* zinc-blende ZnS(110), with one H2S for each top Zn, a third of them split into SH and H, Si atom (in C3H9Si; bonded to 3 C, and to S of the surface) of the adsorbed product of the step S-H* + SiMe3(NMe2) → S-SiMe3* + HNMe2, coverage 0.82 per nm²: PBEsol ΔSCF on r2SCAN+rVV10 geometries (remark: its lab check passed, but had no case like this; the surface is metastable, as it has a lower form; the product may have lower forms) BE(Si 2p3/2) relative to E_vac of the surface prior to adsorption (single-line experimental calibration) 105.82 eV
* an adlayer of HCOO on Co(0001), 0.85 nm² cell: optB88-vdW//rev-vdW-DF2 (remark: not checked against measurements) average formation energy per adsorbate at a coverage of 1.2 nm⁻², relative to gas-phase H₂O, CH₄ and H₂ 0.85 eV, average formation energy per adsorbate at a coverage of 2.4 nm⁻², relative to gas-phase H₂O, CH₄ and H₂ 0.83 eV, average formation energy per adsorbate at a coverage of 3.5 nm⁻², relative to gas-phase H₂O, CH₄ and H₂ 0.82 eV, average formation energy per adsorbate at a coverage of 4.7 nm⁻², relative to gas-phase H₂O, CH₄ and H₂ 0.79 eV, average formation energy per adsorbate at a coverage of 5.9 nm⁻², relative to gas-phase H₂O, CH₄ and H₂ 0.86 eV, average formation energy per adsorbate at a coverage of 7.1 nm⁻², relative to gas-phase H₂O, CH₄ and H₂ 0.90 eV
* bixbyite In₂O₃, interstitial H, charge +1, atom: In with 6 O at 2.08 to 2.68 Å, 3.7 Å from the defect: r2SCAN ΔSCF (remark: such values missed their lab check, which had only other elements) In 3d core-level shift relative to the same site in the perfect crystal 0.64 eV, In 3d core-level binding energy shift relative to the average over In sites in the perfect crystal 0.65 eV, initial-state component of the indium 3d XPS chemical shift, referenced to the same crystallographic site in the defect-free host 0.65 eV, final-state relaxation contribution to the In 3d BE shift from the perfect-lattice value at the same site -0.01 eV
* adsorbed cobalt cluster of 5 atoms on clean MgO(100), most stable cluster geometry obtained, surface reaction not included: PBEsol (remark: the same calculation in r2SCAN+rVV10 missed its lab check) energy gain per atom on clustering of isolated adatoms (positive if clustering is favorable) 1.90 eV, energy required to detach a single atom from the cluster onto the bare surface as an isolated adatom 2.27 eV, E/atom above the bulk metal 2.36 eV, cohesive energy per atom of the adsorbed cluster, including its bonding to the surface, vs. free atoms (positive = bound) 3.46 eV, E_3 + E_2 − EN (adsorbed clusters, N the total number of atoms) 2.68 eV
* Si-N bond-breaking reaction in wet etching of silicon nitride by aqueous HF plus H₃O⁺ (cluster model Si(NHSiH₃)₂F-NHSiH₃), associative route in 1 M pre-associated etchant with 3 extra explicit solvent waters: ωB97M-V/SMD//B3LYP-D4 (remark: this method missed its lab check) relative free energy of the product complex (PC) at 25 °C, with the sum of the isolated reactants set to zero -76.9 kJ mol⁻¹
* amorphous In-Ga-Zn oxide (In:Ga:Zn = 1:1:2), defect-free, quenched sample 1: r2SCAN ΔSCF (remark: such values missed their lab check; a learned potential made the glass) change in mean BE(O 1s) − mean BE(In 3d) vs. crystalline In₂O₃ 0.13 eV, change in the average O 1s − Ga 2p binding energy difference relative to crystalline β-Ga₂O₃ -0.20 eV, change in mean BE(O 1s) − mean BE(Zn 2p) vs. crystalline ZnO -0.35 eV
* SiH₃F adsorbed on C54-TiSi₂(111) with Si termination: r2SCAN+rVV10//rev-vdW-DF2 (remark: the same calculation in rev-vdW-DF2 missed its lab check on binding energies; some starts fell apart, so it may be short-lived) free energy of adsorption with harmonic vibrational contributions at 200 °C and 10 Pa 0.62 eV, free energy of adsorption with harmonic vibrational contributions at 300 °C and 10 Pa 0.85 eV, free energy of adsorption with harmonic vibrational contributions at 400 °C and 10 Pa 1.08 eV
* otherwise clean 2×1-reconstructed Si(001) with one Sb atom at the closest like top site that shares no bond with the site, reaction Cl* + H* → HCl(g) (recombinative desorption) at the two atoms of one dimer (Si-Cl and Si-H), slab model with a 2.36 nm² lateral cell: rev-vdW-DF2//r2SCAN+rVV10 (remark: not checked against measurements) E_rxn to fully separated products 2.71 eV, reaction energy to the adsorbed products, before desorption 2.42 eV, desorption energy of the gaseous product 0.29 eV
* bare (0001) face of ruthenium, NH3 adsorbed on a full inhibitor layer of acetylacetone (enol) (bound by Hacac → C5H7O2* + ½ H2; 2.5 per nm²), at a gas pressure of 10 Pa, in a 1.57 nm² simulation cell: transition-state theory on optB88-vdW//r2SCAN+rVV10 (remark: r2SCAN+rVV10 missed its lab check on layers' densities and losses) log₁₀ of the equilibrium fractional surface coverage of the undissociated molecule at 250 °C, reactions excluded -7.6
* the reaction SiI2* → SiI* + I* on Si-terminated TiSi(210) (axes b < c < a): harmonic transition-state theory on RPBE//rev-vdW-DF2 common logarithm of the rate constant of the back reaction in s⁻¹ per site, at 300 °C and unit coverages 12.8, log10 of the reactive uptake coefficient per gas-surface collision at T = 300 °C 0.0
* Ge₆Rh₇Sc₄ (Im3̄m), r2SCAN-optimized geometry: LAK vF (Fermi-surface average) 3.66 ×10⁵ m/s
* clean a-InGaZnO₄ slab, In atom (bonded to 3 C, and to O of the surface) of intact adsorbed InEt3, θ = 0.86 nm⁻²: r2SCAN+rVV10 (remark: one small patch, and a learned potential made the glass; at best metastable, as a reacted form is lower) distance from In to its nearest bonded C neighbour 2.18 Å, maximum bond distance r_max(In–C) 2.31 Å, d(In–O_surf) 2.25 Å, height along the surface normal, measured from the adsorbate-free slab's topmost heavy atom 1.6 Å
* CuAu-I Ga₀.₅Al₀.₅As, substitutional Ta impurity at the Ga site, ordered alloy: HSE06 (remark: a charge may not be stable) most positive stable charge 2 e
* electron-induced loss of a singly charged oxygen cation from gas-phase Ge(O)H leaving neutral GeH and 2 free electrons: PBE0-D3(BJ)//ωB97X-D3(BJ) (remark: not checked against measurements) 0 K thermochemical threshold energy 18.30 eV
* initially bare α-quartz SiO2(0001), closed by siloxane bridges, after adsorbing 1.4 HBr per nm², reaction HBr(g) → HBr(surface, split or whole), 1.44 nm² cell: RPBE//r2SCAN+rVV10 (remark: not checked against measurements; a rebuilt layer, which a real surface needn't reach) mean differential reaction energy over the range from zero to this coverage -0.59 eV, avg. reaction energy, initial coverage 0.7 nm⁻², final coverage as stated -0.57 eV
* Si(110) with a single hydrogen atom chemisorbed on each first-layer silicon atom, etch step (*Si)(*SiH)SiF2 + HF(g) + H2O(g) → (*Si)SiF3 + *SiH2 + H2O(g) (HF breaking the Si-Si chain bond, with H2O as the proton's relay; once the site has reacted with 1 HF), simulation box with 1.25 nm² in-plane area: RPBE//r2SCAN+rVV10 (remark: r2SCAN+rVV10 missed its lab check on barriers; a lower path may exist) activation energy from the adsorbed state 1.71 eV, E(TS) − E(separated reactants) 1.33 eV, transition-state energy relative to the adsorbed products 1.50 eV